First-principles data

1. Ga2ZnY3 in P-3m1, (10-10) facet, d_slab = 12.9 Å: HSE06 (remark: doubtful: it includes the strain energy of another functional's geometry) surface energy per unit area 1.23 J/m2
2. divanadium trioxide in C2/m, (100) facet, d_slab = 9.9 Å: GGA-PBEsol surface energy per unit area 1.08 J/m2
3. AlIn2As3 in P63mc, (10-10) facet, d_slab = 3.6 Å: r²SCAN surface energy per unit area 0.47 J/m2
4. cesium dibromoiodate(I) in R-3m, (11-20) facet, d_slab = 9.6 Å: vdW-DF3-opt1 surface energy per unit area 0.18 J/m2
5. NiRhNb in Amm2, (010) facet, d_slab = 3.6 Å: HSE06 (remark: doubtful: it includes the strain energy of another functional's geometry) surface energy per unit area 2.54 J/m2
6. PdNbTa in P4/nmm, (100) facet, d_slab = 8.2 Å: r2SCAN+SOC surface energy per unit area 2.65 J/m2
7. Rh2Ta in Cmmm, (010) facet, d_slab = 6.0 Å: optB88-vdW surface energy per unit area 2.95 J/m2
8. FeB-type lanthanum monosilicide, (001) facet, d_slab = 6.0 Å: r²SCAN surface energy per unit area 1.03 J/m2
9. Ni2InGa2 in P-3m1, (0001) surface, 9.7 Å film: MACE-MPA-0 (machine-learned potential) surface energy per unit area 1.25 J/m2
10. Sr2O5I in C2, (001) surface, 5.6 Å film: GGA-PBEsol surface energy per unit area 0.51 J/m2
11. Cu8Ti in I4/mmm, (110) facet, d_slab = 10.9 Å: OFR2 (remark: doubtful: it includes the strain energy of another functional's geometry) surface energy per unit area 1.56 J/m2
12. GaIn3PAs3 in P3m1, (11-20) facet, d_slab = 4.2 Å: PET-OMAD-S (machine-learned potential) surface energy per unit area 0.48 J/m2
13. In5Hf2 in P4/mbm, (100) facet, d_slab = 15.3 Å: WC (remark: doubtful: it includes the strain energy of another functional's geometry) surface energy per unit area 1.32 J/m2
14. Rh2BaB2 in I4/mmm, (101) facet, d_slab = 3.7 Å: GGA-PBEsol surface energy per unit area 1.56 J/m2
15. NbCaO3 in R3c, (11-20) facet, d_slab = 5.6 Å: GGA-PBEsol surface energy per unit area 1.26 J/m2
16. MoV6 in C2/m, (100) facet, d_slab = 8.9 Å: LDA (remark: doubtful: it includes the strain energy of another functional's geometry) surface energy per unit area 3.18 J/m2
17. Zn3AuPt2Y3 in P-62m, (10-10) facet, d_slab = 6.3 Å: r2SCAN+SOC (remark: doubtful: it includes the strain energy of another functional's geometry) surface energy per unit area 1.54 J/m2
18. NaO4I in C2/c, (001) surface, 11.7 Å film: revTPSS (remark: doubtful: it includes the strain energy of another functional's geometry) surface energy per unit area 0.13 J/m2
19. AlTi2C in R3m, (11-20) facet, d_slab = 7.6 Å: r²SCAN surface energy per unit area 2.52 J/m2
20. Zr7Hf2 in P-62m, (10-10) facet, d_slab = 22.4 Å: r2SCAN+SOC (remark: doubtful: it includes the strain energy of another functional's geometry) surface energy per unit area 1.84 J/m2
21. AlPd6Ba2Sb in R-3m, (11-20) facet, d_slab = 6.8 Å: GGA-PBEsol (remark: doubtful: the cells may differ in a second way, such as a distortion that only some of them made, so their differences needn't come from the stated change) surface energy per unit area 0.86 J/m2
22. Al3Ni2Pd in P4/mmm, (110) facet, d_slab = 8.2 Å: MS0 (remark: doubtful: it includes the strain energy of another functional's geometry) surface energy per unit area 1.69 J/m2
23. lithium borocarbide in P63/mmc, (11-20) facet, d_slab = 6.9 Å: revTPSS (remark: doubtful: it includes the strain energy of another functional's geometry) surface energy per unit area 2.79 J/m2
24. In3Pd2Mg2 in C2/m, (100) facet, d_slab = 4.6 Å: HSE06 (remark: doubtful: it includes the strain energy of another functional's geometry) surface energy per unit area 0.94 J/m2